DFT results

Cs2HfBrI5 (#107), neutral iodine on the hafnium site (I_Hf), supercell size: 36 atoms
functional: DFT (PBEsol)
net spin moment of the cell: 1 μB
largest spin moment on one atom: 0.288 μB

TlMnAlF6 (#149), neutral oxygen interstitial (O_i), supercell size: 27 atoms
functional: r²SCAN+rVV10
net spin moment of the cell: 13 μB
largest spin moment on one atom: 4.423 μB

Sr2AlO3H (#107), neutral strontium vacancy defect (Vac_Sr) (next to 4 H and 5 O), supercell size: 35 atoms
functional: r²SCAN+D3(BJ)-ATM
net spin moment of the cell: 2 μB
largest spin moment on one atom: 0.215 μB

C (#191), neutral lattice vacancy (Vac_C), supercell size: 72 atoms
functional: SCC-DFTB+LJ (tight binding)
net spin moment of the cell: 2.068 μB
largest spin moment on one atom: 0.533 μB